{"formula": "AuLaO2", "sg": "R-3m, no. 166", "xc": "PBEsol", "total (electronic + ionic) dielectric constant": 13.3}
{"formula": "ordered Cs0.5Li0.5I", "sg": "P4/nmm, no. 129", "case": "ε_[001] = -1.5%, uniaxial", "xc": "r2SCAN", "frequency of the lowest Γ-point optical mode (negative values denote imaginary frequencies) [cm⁻¹]": 22.06, "mean electronic dielectric constant ε∞": 3.056, "isotropically averaged refractive index n(λ → ∞)": 1.748, "ne − no": -0.030}
{"formula": "ordered Cs0.5K0.5NaS", "sg": "P4mm, no. 99", "xc": "HSE06", "theoretical Eg [eV]": 3.30}
{"formula": "TiSn2Te6", "sg": "P-31m, no. 162", "xc": "LDA", "remark": "doubtful: it relaxed to a cell whose proportions differ from the given one's by over 8%", "frequency of the lowest Γ-point optical mode (negative values denote imaginary frequencies) [cm⁻¹]": 32.66}
{"formula": "ZrPtGe", "sg": "F-43m, no. 216", "xc": "AM05", "remark": "doubtful: it includes the strain energy of another functional's geometry", "ΔHf [eV per atom]": -0.99}
{"formula": "PdCu2Ag", "sg": "P4/mmm, no. 123", "xc": "r2SCAN", "remark": "doubtful", "Fermi velocity averaged over the Fermi surface [10⁵ m/s]": 8.560}
{"formula": "MgCdZn3S5", "sg": "R3m", "case": "+2% biaxial strain in the (0001) plane", "xc": "r2SCAN", "V/N [Å³ per atom]": 21.8}
{"formula": "CoSn2", "sg": "I4/mcm, no. 140", "xc": "PBEsol+DMFT", "largest long-lived d-shell local moment in the paramagnetic state [Bohr magnetons]": 0.172, "largest instantaneous d-electron local moment [Bohr magnetons]": 1.393, "quasiparticle mass renormalization": 1.359}
{"formula": "Ga3BP4", "sg": "R3m", "xc": "r2SCAN+D3(BJ)", "remark": "doubtful: it includes the strain energy of another functional's geometry", "ΔHf [eV per atom]": -0.33}
{"formula": "La3CAs", "sg": "Pm-3m, no. 221", "xc": "HSE06", "electronic DOS in a window of about ±0.2 eV centered on the Fermi energy [states/eV per atom]": 0.580}
{"formula": "ZrNbAl4", "sg": "F-43m, no. 216", "case": "+1% biaxial strain parallel to (001), zero out-of-plane strain", "xc": "LDA", "electronic DOS in a window of about ±0.2 eV centered on the Fermi energy [states/eV per atom]": 0.399}
{"formula": "MgGeZn2S4", "sg": "Pmm2, no. 25", "xc": "LDA", "V/N [Å³ per atom]": 23.7}
{"formula": "CaCu", "sg": "Cmcm, no. 63", "xc": "LDA", "V/N [Å³ per atom]": 21.4}
{"formula": "ordered Hg0.2Zn0.8Te", "sg": "R3m, no. 160", "case": "P = 1 GPa", "xc": "HSE06", "remark": "without LO-TO splitting", "maximum zone-center phonon frequency (no LO-TO splitting) [cm⁻¹]": 200}
{"formula": "SnO", "sg": "Pmn21, no. 31", "case": "biaxial ε∥ = -2%, (001) plane", "xc": "rVV10", "total energy per atom referenced to zero strain [meV/atom]": 2.571, "direction-averaged in-plane stress σip (positive for tension) [GPa]": -1.061}
{"formula": "CuGaSn", "sg": "F-43m, no. 216", "xc": "r2SCAN", "K0 [GPa]": 79}
{"formula": "ordered Sc0.5Al0.5N", "sg": "P4/nmm, no. 129", "xc": "B1WC", "theoretical Eg [eV]": 1.26}
{"formula": "Ga5N2P2As", "sg": "Imm2, no. 44", "xc": "PBEsol", "CBM effective mass [mₑ]": 0.07}
{"formula": "CuAl5", "sg": "C2/m, no. 12", "xc": "PET-OMAD-S (machine-learned potential)", "remark": "without LO-TO splitting", "maximum zone-center phonon frequency (no LO-TO splitting) [cm⁻¹]": 349}
{"formula": "SrCaPt3Zn", "sg": "R3m, no. 160", "case": "ε_[1-100] = -0.75%, uniaxial", "xc": "LDA", "electronic DOS in a window of about ±0.2 eV centered on the Fermi energy [states/eV per atom]": 0.272, "total energy per atom referenced to zero strain [meV/atom]": 0.552, "tension-positive uniaxial stress [GPa]": -1.318}
{"formula": "LiRu2Si", "sg": "Fm-3m, no. 225", "xc": "PBEsol", "ΔHf [eV per atom]": -0.34}
{"formula": "AgTi4", "sg": "I4/mmm", "case": "+1.5% shear strain between [100] and [001]", "xc": "HSE06", "frequency of the lowest Γ-point optical mode (negative values denote imaginary frequencies) [cm⁻¹]": 102.3}
{"formula": "wurtzite AlSb", "sg": "P63mc", "case": "+1.5% biaxial strain in the (0001) plane", "xc": "r2SCAN", "lattice parameter a [Å]": 4.425, "cell length c [Å]": 7.138, "theoretical density [g cm⁻³]": 4.081, "average nearest-neighbour interatomic distance [Å]": 2.690, "shortest Sb nearest-neighbour distance [Å]": 2.690, "longest Sb–X distance (X = first-shell neighbor) [Å]": 2.702, "experiment": "unstrained AlSb (F-43m): density 4.26 g/cm³ (300 K)"}
{"formula": "TiTa2C2", "sg": "Immm, no. 71", "xc": "LDA", "V/N [Å³ per atom]": 12.2}